hydroxylated monoclinic HfO2(-111) surface (2.3 terminal OH/nm², 2.3 bridging OH/nm²), surface Hf atom (bonded to 6 O and H; 1.6 Å below the adsorbate-free surface's top heavy atom) beside the adsorbed product of the step O-SiH2(NHtBu)* + H2O → O-SiH2(OH)* + tBuNH2 (earlier: SiH2(NHtBu)2 binds at O-H and loses NHtBu as tBuNH2), adsorbed at an areal density of 0.76/nm² / PBEsol ΔSCF on r2SCAN+rVV10 geometries (remark: its lab check passed, but had no case like this; its calibration, in a metal, may not carry over; the product may have lower forms; less sure for a transition metal in a compound) / Hf 4f7/2 binding energy (referenced to the vacuum level of the adsorbate-free surface, calibrated to one measured line): 20.98 eV